First-principles data

Calculations on a free-standing (110) film of 10 cation layers cut from zinc blende (F-43m) AlN (indices based on a 4.4 × 4.4 × 4.4 Å unit cell, 2×2 supercell, coverage of 3 H2O per 54 Å² on each side) with PBEsol on r2SCAN+rVV10 geometries (remark: not checked against measurements) yield an energy with respect to bulk wurtzite (P63mc) and gas-phase H2O at 0 K of -23.8 meV per cation and an energy of the crystal that it was cut from relative to the bulk wurtzite (P63mc) phase of 44.7 meV per cation. With r2SCAN+rVV10, we obtain for a freestanding ZnO thin film with (10-10) orientation and 6 cation layers derived from the wurtzite structure (P63mc) (2×1 lateral supercell (A = 34 Å²), top and bottom surfaces each carrying 5 H2O) (remark: not checked against measurements) an energy with respect to bulk wurtzite (P63mc) and gas-phase H2O at 0 K of -206.1 meV per cation.